Calculated properties

## KGa2SbSe2 (P-4m2, tetragonal)
r²SCAN+rVV10 results
net magnetization: 0.00 μ_B/atom

## Li2BaI4 (I422)
DFT (r2SCAN) results
net magnetization: 0.00 μ_B/atom

## Ir3MoO8 (Immm)
DFT (r2SCAN) results
net magnetization: 0.00 μ_B/atom

## CsTlCrGeBr6 (F-43m, cubic)
r²SCAN+rVV10 results
remark: the magnetic order is undecided
net magnetization: 0.40 μ_B/atom

## sodium aluminum germanide (NaAlGe) (Pnma, orthorhombic)
HSEsol results
net magnetization: 0.00 μ_B/atom

## CoF2 (P-31m)
r²SCAN+U+rVV10 results
net magnetization: 0.33 μ_B/atom

## copper silver carbide (CuAgC) (P3, trigonal)
DFT (r2SCAN) results
net magnetization: 0.00 μ_B/atom

## iridium molybdenum oxide (IrMoO5) (Cc, monoclinic)
r²SCAN+rVV10 results
remark: the magnetic order is undecided
net magnetization: 0.01 μ_B/atom

## MoReOs6 intermetallic (P-6m2, hexagonal)
DFT (r2SCAN) results
net magnetization: 0.00 μ_B/atom

## aluminum niobium nitride (AlNb2N3) (P63/mmc, hexagonal)
DFT (r2SCAN) results
net magnetization: 0.00 μ_B/atom

## Al3Si4Sb3 (P21, monoclinic)
r²SCAN+rVV10 results
net magnetization: 0.00 μ_B/atom

## dysprosium chromium oxide (DyCrO3) (Pnma, orthorhombic)
r²SCAN+U results
remark: 4f moments left out
net magnetization: 0.00 μ_B/atom

## magnesium molybdenum oxide (Mg15Mo4O21) (P63/mcm, hexagonal)
r²SCAN+U results
net magnetization: 0.00 μ_B/atom

## yttrium tin tantalum nitride (YSn2TaN4) (I-42m, tetragonal)
r²SCAN+rVV10 results
net magnetization: 0.00 μ_B/atom

## ordered MgSe0.6S0.4 (C2/m, monoclinic)
r²SCAN+rVV10 results
net magnetization: 0.00 μ_B/atom

## platinum silicide (Pt4Si) (P4/nmm, tetragonal)
DFT (r2SCAN) results
net magnetization: 0.00 μ_B/atom